- Sc$_{3}$Pd$_{2}$ [No. 148], Sc-site W (WSc) (10-fold site), on 1 of 18 sublattice sites: HSE12s D(E) averaged from about 0.4 eV below to about 0.4 eV above E$_{F}$ 0.762 states/eV per atom
- AmCl3 [P63/m]: PBEsol+U (remark: doubtful) D(E) averaged from about 0.4 eV below to about 0.4 eV above E$_{F}$ 0.002 states/eV per atom
- Y$_{2}$Pt$_{3}$ZnGa$_{4}$ [No. 115]: r²SCAN D(E) averaged from about 0.4 eV below to about 0.4 eV above E$_{F}$ 0.476 states/eV per atom
- MnFe3Ni6 [P21/m]: r²SCAN D(E) averaged from about 0.4 eV below to about 0.4 eV above E$_{F}$ 0.611 states/eV per atom, electron spin polarization in an energy window around E$_{F}$ -47.60 %, maximum spin magnetic moment on a single atom 3.624 μ_B
- Zr$_{5}$Sb$_{3}$ [No. 193], neutral Sb self-interstitial (Sb$_{i}$), 48 atoms per supercell: SCAN+rVV10 D(E) averaged from about 0.4 eV below to about 0.4 eV above E$_{F}$ 0.704 states/eV per atom
- V3Rh5 [Amm2], neutral V-on-Rh antisite (site 3 of 3), 32-atom cell: optB88-vdW D(E) averaged from about 0.4 eV below to about 0.4 eV above E$_{F}$ 1.085 states/eV per atom
- Ti$_{5}$Si [No. 65], Ti-site Mo (MoTi) (site 1 of 3), on 1 of 30 sublattice sites: MS-PBEl D(E) averaged from about 0.4 eV below to about 0.4 eV above E$_{F}$ 1.236 states/eV per atom
- RuTlTeO6 [P312]: BEEF-vdW D(E) averaged from about 0.4 eV below to about 0.4 eV above E$_{F}$ 0.389 states/eV per atom, electron spin polarization in an energy window around E$_{F}$ -31.77 %, maximum spin magnetic moment on a single atom 1.086 μ_B
- Cu$_{6}$As$_{2}$PS$_{7}$ [No. 6], well-separated dopants: GGA-PBEsol D(E) averaged from about 0.4 eV below to about 0.4 eV above E$_{F}$ 0.315 states/eV per atom, pair interaction energy (negative = attractive) -0.069 eV
- Ta$_{4}$WC$_{2}$N$_{3}$ [No. 156], neutral N-on-C antisite (NC) (next to 6 Ta), 40 atoms per supercell: HSE D(E) averaged from about 0.4 eV below to about 0.4 eV above E$_{F}$ 0.205 states/eV per atom
- CuSbF$_{6}$ [No. 163]: LDA D(E) averaged from about 0.4 eV below to about 0.4 eV above E$_{F}$ 0.604 states/eV per atom
- Y3Mn2Ge7 [Cmmm]: LDA D(E) averaged from about 0.4 eV below to about 0.4 eV above E$_{F}$ 0.581 states/eV per atom
- LaNiCu$_{2}$ [No. 194], La-site Y (YLa), x_Y = 12.5%: GGA-PBEsol D(E) averaged from about 0.4 eV below to about 0.4 eV above E$_{F}$ 0.709 states/eV per atom
- Hf4S3Se3Te2 [Cm], As substituting for Se (site 2 of 3), 1 in 6: optB86b-vdW D(E) averaged from about 0.4 eV below to about 0.4 eV above E$_{F}$ 0.202 states/eV per atom
- CrTiZrN$_{3}$ [No. 107], neutral N vacancy defect (VN) (next to 4 Cr, 1 Ti and 1 Zr), 30 atoms per supercell: r2SCAN+rVV10 D(E) averaged from about 0.4 eV below to about 0.4 eV above E$_{F}$ 0.353 states/eV per atom, electron spin polarization in an energy window around E$_{F}$ -18.54 %, cell spin magnetic moment 11.79 μ_B, maximum spin magnetic moment on a single atom 2.580 μ_B
- Co$_{2}$Al$_{5}$ [No. 194], Co-site Cu (CuCo) (6-fold site), on 1 of 8 sublattice sites: r²SCAN D(E) averaged from about 0.4 eV below to about 0.4 eV above E$_{F}$ 0.284 states/eV per atom